Simulation summary

[HSE06 + a hydrogenic model with r2SCAN's band mass] wurtzite InN (P63mc), Ti on In's site (remark: an unsure finite-size correction; less sure for a partly filled d or f shell; this method missed its lab check): transition level above valence band (+1/0) = 0.68 eV, transition level below conduction band (+1/0) = 0.00 eV
[rev-vdW-DF2] CH₂NC(CH₃)NCH on Ni-terminated δ-Ni₂Si(100), indexed with b < a < c: net Bader charge on the adsorbate = -0.86 e, work function change on adsorption (one adsorbate per 1.05 nm²) = -1.14 eV, highest harmonic wavenumber of the adsorbate = 3052 cm-1